Simulation summary

Calculations on ordered Mg0.75Cd0.25Se0.5Te0.5 in Pmmm with DFT (PBEsol) yield an E_f of -0.8 eV per atom.
Calculations on Cr2Te3 in P-31c with DFT (PBEsol) yield an E_f of -0.1 eV per atom.
Calculations on HfSiCSn in P3m1 with rVV10 yield an E_f of 0.4 eV per atom.
Calculations on MnFe2CoNi8 in Pmm2 with DFT (PBEsol) (remark: doubtful: it includes the strain energy of another functional's geometry) yield an E_f of -0.1 eV per atom.